Calculated properties

Task: estimate the GGA-PBEsol result for Pb2TiSnO6 (Fm-3m).
Answer: average electron effective mass 0.28 m_e

Q: What does PBE+D3(BJ) give for ordered W0.75Mo0.25S2 (P-6m2) (+0.75% (0001) biaxial strain) (remark: doubtful)?
A: The average electron effective mass is 0.67 m_e.

Q: What does GGA-PBE give for ScGe2TaO8 (I-4)?
A: The average electron effective mass is 1.08 m_e.

Q: What does PBE+D3(BJ) give for CaMg2Bi2 (P-3m1)?
A: The average electron effective mass is 0.04 m_e.

Q: What does r²SCAN give for Ge3SiO8 (C2) (+1.6% biaxial strain in the (010) plane, other dimensions held)?
A: The average electron effective mass is 0.52 m_e.

Task: estimate the r²SCAN result for Sr2AlTaO6 (P4/mmm) (-0.75% (110) biaxial strain) (remark: doubtful).
Answer: average electron effective mass 0.43 m_e

Task: estimate the GGA-PBEsol result for LaScSi2O7 (C2) (+2.4% (010) biaxial strain).
Answer: average electron effective mass 2.27 m_e

Q: What does GGA-PBEsol give for Pb2InNbO6 (P4/mmm) (remark: doubtful)?
A: The average electron effective mass is 0.44 m_e.

Q: What does r²SCAN give for a 2D sheet of WMoS2Se2 (biaxial strain ε_∥ = +2.25%)?
A: The average electron effective mass is 0.36 m_e.

Task: estimate the vdW-DF-cx result for Cu2GaBS4 (I-4) (remark: doubtful).
Answer: average electron effective mass 0.25 m_e

Q: What does LAK give for YLu2ScO6 (R3) (+1% (11-20) biaxial strain)?
A: The average electron effective mass is 0.55 m_e.

Task: estimate the GGA-PBEsol result for ordered In1.5Ga0.5O3 (R32) (+2.25% (10-10) biaxial strain).
Answer: average electron effective mass 0.15 m_e